crystal & space group & case & functional & barrier for electrons from InP by HSE06 at the most stable face [eV] & barrier for holes from InP by HSE06 at the most stable face [eV] & limiting barrier from InP by HSE06 [eV] \\
\hline
ScInF6 & P2/c & (001) surface, against: InP & band alignment (HSE06, as a correction to r2SCAN+rVV10) & 1.31 & 5.17 & 1.31 \\
BeInF5 & P-1 & (01-1) surface, against: InP & band alignment (HSE06, as a correction to r2SCAN+rVV10) & -0.36 & 6.67 & -0.36 \\
LiMgInF6 & P321 & (11-20) surface, against: InP & band alignment (HSE06, as a correction to r2SCAN+rVV10) & 0.68 & 5.64 & 0.68 \\